Crystal; Symmetry; Case; Theory; E_f [eV]
F2 H1 Na1; I4/mcm, No. 140; neutral Na-site vacancy (V(Na)), 32-atom supercell, elemental reference states; DFT (r2SCAN); 7.20
Mo1 S3 Te1 Ti1; P3m1, No. 156; neutral S-site vacancy (V(S)) (site 2 of 3), 24-atom supercell, elemental reference states; PBE+D3(BJ); 1.75